Simulation summary

Pt₉Si₂Sb [P4/mmm] / r²SCAN / mean imaginary part of the interband dielectric function from 800 to 2500 nm 18
Nb₂PdSi₂ [C2/m] / r²SCAN / mean imaginary part of the interband dielectric function from 800 to 2500 nm 39
BaGaSn₃ [I4mm] / r²SCAN / mean imaginary part of the interband dielectric function from 800 to 2500 nm 19
HfZrSbAs [P3̄m1] / r²SCAN / mean imaginary part of the interband dielectric function from 800 to 2500 nm 34
Ba₂Pt₆ZnSi [R3̄m] / r²SCAN / mean imaginary part of the interband dielectric function from 800 to 2500 nm 27
TaNb₂Ga₂ [P4/mbm] / r²SCAN / mean imaginary part of the interband dielectric function from 800 to 2500 nm 31
Ca₂MgZn₄Ge₃ [P4̄m2] / r²SCAN / mean imaginary part of the interband dielectric function from 800 to 2500 nm 17
Ce₂CrIrP₂O₂ [P4̄m2] / r²SCAN / mean imaginary part of the interband dielectric function from 800 to 2500 nm 19
ScMgZr₂C [P4/mmm] / r²SCAN / mean imaginary part of the interband dielectric function from 800 to 2500 nm 18
Ti₂VCo₃ [P3̄m1] / r²SCAN / mean imaginary part of the interband dielectric function from 800 to 2500 nm 26
ErPt [Pnma] / r²SCAN / mean imaginary part of the interband dielectric function from 800 to 2500 nm 32
Ba2Al7Sn [P-4m2] / r²SCAN / mean imaginary part of the interband dielectric function from 800 to 2500 nm 25
La₂Pt₉Zn [Cmmm] / r²SCAN / mean imaginary part of the interband dielectric function from 800 to 2500 nm 48
Au₆Zn₇ [R3̄m] / r²SCAN / mean imaginary part of the interband dielectric function from 800 to 2500 nm 50
Tm₂Ru₃Ge₅ [Ibam] / r²SCAN / mean imaginary part of the interband dielectric function from 800 to 2500 nm 23
HfNiRhAu [Pmmm] / r²SCAN / mean imaginary part of the interband dielectric function from 800 to 2500 nm 15
Ti₃Ru [Immm] / r²SCAN / mean imaginary part of the interband dielectric function from 800 to 2500 nm 34
SrRu₂Si₂ [I4/mmm] / r²SCAN / mean imaginary part of the interband dielectric function from 800 to 2500 nm 26
Y₂ZrAl [Imm2] / r²SCAN / mean imaginary part of the interband dielectric function from 800 to 2500 nm 34
MgCuSn [P6₃mc] / r²SCAN / mean imaginary part of the interband dielectric function from 800 to 2500 nm 15
Mg6SnBi2 [Immm] / r2SCAN+rVV10 / mean imaginary part of the interband dielectric function from 800 to 2500 nm 5.9
Hf₂Ga₂Al₃ [C2/m] / r²SCAN / mean imaginary part of the interband dielectric function from 800 to 2500 nm 30
Fe₄Pt₅Cu [P4/mmm] / r²SCAN / mean imaginary part of the interband dielectric function from 800 to 2500 nm 23
Ni2IrSb6 [P-31m] / r²SCAN / mean imaginary part of the interband dielectric function from 800 to 2500 nm 22
Y₂Au₃Al₅ [Ibam] / r²SCAN / mean imaginary part of the interband dielectric function from 800 to 2500 nm 36
ordered Zr₀.₅Ti₀.₅In [P4/mmm] / r²SCAN / mean imaginary part of the interband dielectric function from 800 to 2500 nm 31
NaBaPt₂Pb₄ [Amm2] / r²SCAN / mean imaginary part of the interband dielectric function from 800 to 2500 nm 31
InMo₆S₈ Chevrel phase / r²SCAN / mean imaginary part of the interband dielectric function from 800 to 2500 nm 14
Gd₆FeBi₂ [P6̄2m] / r2SCAN+rVV10 / mean imaginary part of the interband dielectric function from 800 to 2500 nm 21
PdCu₄Au [P2₁/m] / r²SCAN / mean imaginary part of the interband dielectric function from 800 to 2500 nm 29
Ca2Rh5AlB2 [P4/mbm] / r²SCAN / mean imaginary part of the interband dielectric function from 800 to 2500 nm 30
SrPd₉Ga₂ [I4₁/amd] / r²SCAN / mean imaginary part of the interband dielectric function from 800 to 2500 nm 30